First-principles data

Task: estimate the PBE+D3(BJ) result for As [Cmce].
Answer: mean density of states in a window of roughly ±0.2 eV centred on E_F 0.083 states/eV per atom, polarization-averaged intraband plasma energy 1.844 eV and directionally averaged resistivity–mean free path product 95.39 10⁻¹⁶ Ω m²